DFT results

Within r2SCAN+rVV10, Pnnm FeSe2(010) on F-43m ZnTe(110) is found to have a work of separation per unit area of 0.452 J/m^2, a shortest distance across the interface of 2.45 angstrom and an interfacial dipole energy of 0.305 eV.

Within HSE06 with spin–orbit coupling, the interface of InAlSb (12.5% In) with GaSb, strained to GaSb (001) is found to have a conduction band offset E<sub>c</sub>(GaSb) − E<sub>c</sub>(In<sub>0.125</sub>Al<sub>0.875</sub>Sb) of -0.429 eV, a valence band offset E<sub>v</sub>(In<sub>0.125</sub>Al<sub>0.875</sub>Sb) − E<sub>v</sub>(GaSb) of -0.334 eV, a computed bandgap of In<sub>0.125</sub>Al<sub>0.875</sub>Sb of 1.35 eV and a computed bandgap of GaSb of 0.589 eV.

the SrHg(100) [Pm-3m]/CdSiAs<sub>2</sub>(101) [I-42d] interface was studied in r2SCAN+rVV10 (remark: this method failed a lab check: work of separation), where its work of separation per unit area equals 1.39 J/m^2.

Within r2SCAN+rVV10, the ScPdSb(100) [F-43m]/ZnTe(100) [F-43m] interface, lattice match 2 is found to have a work of separation per unit area of 1.54 J/m^2, a shortest distance across the interface of 2.69 angstrom and an interfacial dipole energy of -0.393 eV.

the TiAlN<sub>2</sub>(001) [P4/mmm] [rock salt (100)]/YCuO<sub>2</sub>(11-20) [P6<sub>3</sub>/mmc] interface was studied in r2SCAN+rVV10, where its shortest distance across the interface equals 1.99 angstrom and its interfacial dipole energy equals -0.435 eV.

Within r2SCAN+rVV10, monolayer arsenene/CoSi<sub>2</sub>(110) (remark: the sheet didn't stay whole) is found to have a rigid work of separation of 1.58 J/m^2, an interfacial separation d<sub>int</sub> of 2.31 angstrom, a WF of the contact of 5.07 eV and a vacuum level shift on adding the 2D layer of -0.770 eV.

BaAgSb(10-10) [P6<sub>3</sub>/mmc]/RbTmS<sub>2</sub>(0001) [R-3m], lattice match 2 was studied in r2SCAN+rVV10 with HSE06 band edges (remark: 4f levels left out), where its valence band offset E<sub>v</sub>(BaAgSb) − E<sub>v</sub>(RbTmS<sub>2</sub>) equals -0.0698 eV and its conduction band offset E<sub>c</sub>(BaAgSb) − E<sub>c</sub>(RbTmS<sub>2</sub>) equals -2.90 eV.

Within r2SCAN+rVV10 with HSE06 band edges, Fm-3m Au(111) on I-42d AgInTe2(110), fit 2 (remark: this method failed a lab check: a barrier's change between two metals on one substrate) is found to have an n-type Schottky barrier of 0.217 eV and a p-type Schottky barrier of 0.579 eV.